Computed values

## SmErCl6 in P-6
r²SCAN results
crystal density: 4.54 g cm⁻³
E_hull (compound itself excluded from the hull): 31 meV/atom

## Ba3CdTa2O9 in P-3m1, no. 164
r²SCANh results
calculated electronic band gap: 4.96 eV

## FeCo2Al3 in P4/mmm, no. 123
r²SCAN results
E_f: -0.43 eV/atom

## CaFe2O4 in R3m
r²SCAN results
E_f: -2.03 eV/atom
measured: CaFe2O4 (Pnma): formation enthalpy -363.37 kcal/mol, or -2.251 eV/atom (298 K)